{"formula": "Ni3GaTe2", "case": "sheet, 180°-twisted bilayer, Te-on-Te stacking", "xc": "HISS", "work function [eV]": 4.69}